Simulation summary

Sc8As3SeS4 (space group R-3m), P substituting for As, 1 in 6 by HSE12s -> D(E) averaged from about 0.4 eV below to about 0.4 eV above E_F 0.339 states/eV per atom
SrAuZn11 (space group P-1, #2), point defect v_Zn⁰ (next to 1 Au, 1 Sr and 12 Zn), 26 atoms per supercell by HSE06 -> D(E) averaged from about 0.4 eV below to about 0.4 eV above E_F 0.287 states/eV per atom
ZrNb5N6 (space group P-6m2, #187), point defect C_N (site 1 of 3), 1/24 substitution by HSE06 -> D(E) averaged from about 0.4 eV below to about 0.4 eV above E_F 0.175 states/eV per atom
Ca2IrRhGe4 (space group Amm2), Zn substituting for Ge (next to 1 Ge, 2 Ir and 1 Rh), 1 in 16 by HSEsol -> D(E) averaged from about 0.4 eV below to about 0.4 eV above E_F 0.318 states/eV per atom
MgTi5 (space group P-6m2, #187), point defect v_Ti⁰ (site 2 of 3), 24 atoms per supercell by r2SCAN+rVV10 -> D(E) averaged from about 0.4 eV below to about 0.4 eV above E_F 1.125 states/eV per atom
Co3PdNi2 (space group P-6m2, #187), point defect v_Co⁰ (next to 6 Co, 3 Ni and 3 Pd), 54 atoms per supercell by r²SCAN -> D(E) averaged from about 0.4 eV below to about 0.4 eV above E_F 0.982 states/eV per atom, spin polarisation in the vicinity of the Fermi level -69.85 %, largest local spin magnetic moment μ_spin 2.085 Bohr magnetons
IrZn15 (space group P-6m2, #187) by HSE06 -> D(E) averaged from about 0.4 eV below to about 0.4 eV above E_F 0.198 states/eV per atom
B2 RuAl (space group Pm-3m), As substituting for Ru, 1 in 16 by HSE06 -> D(E) averaged from about 0.4 eV below to about 0.4 eV above E_F 0.392 states/eV per atom
rutile IrO2, point defect Mn_Ir, 1/8 substitution by PBEsol -> D(E) averaged from about 0.4 eV below to about 0.4 eV above E_F 0.476 states/eV per atom, spin polarisation in the vicinity of the Fermi level -0.60 %, total magnetic moment per cell 2.097 Bohr magnetons, largest local spin magnetic moment μ_spin 2.236 Bohr magnetons
Ba4ScBi3O12 (space group Im-3m) by vdW-DF-cx -> D(E) averaged from about 0.4 eV below to about 0.4 eV above E_F 0.159 states/eV per atom
ZrTiN (space group C2/m) by r²SCAN -> D(E) averaged from about 0.4 eV below to about 0.4 eV above E_F 0.675 states/eV per atom
ordered Ta0.5Nb0.5W (space group Fm-3m, #225) by BEEF-vdW -> D(E) averaged from about 0.4 eV below to about 0.4 eV above E_F 0.776 states/eV per atom